Formula & Space group & Case & Theory & Remark & Result \\
\hline
monoclinic hafnia & P21/c & complex of S replacing O and C replacing O, energetically preferred configuration in each charge state & r²SCAN & not checked against measurements & relaxation volume (charge 0) 6.5 Å³; slope of the formation energy with tensile biaxial strain in the (001) plane (charge 0) -221 meV/%; slope of the formation energy with tensile strain under uniaxial stress along [100] (charge 0) -21 meV/% \\
hexagonal gallium nitride & - & complex of Mg replacing Ga and As replacing N, energetically preferred configuration in each charge state & HSE06 & not checked against measurements & relaxation volume (charge 0) 18.5 Å³; slope of the formation energy with tensile biaxial strain in the (001) plane (charge 0) -476 meV/%; slope of the formation energy with tensile strain under uniaxial stress along [100] (charge 0) -162 meV/% \\
argutite (germania) & - & Rh replacing Ge, energetically preferred configuration in each charge state & DD-r²SCAN & not checked against measurements & relaxation volume (charge 0) 3.4 Å³ \\
nickel monoaluminide (NiAl) & Pm-3m & I diffusing interstitially, I on an Al site with the Al atom pushed out at rest, highest saddle for 3D diffusion, I coordinated by 8 Ni and 6 Al, host Al and Ni displaced from lattice sites & r²SCAN & rough, from a coarse k-mesh & relaxation volume 38.3 Å³ \\